Computed values

- monoclinic Ag1 In1 Se4 Zn2 in Pm, no. 6, biaxial ε$_∥$ = -1.2%, (001) plane: PET-MAD-S 1.6 (machine-learned potential) atomic volume 25.0 A^3/atom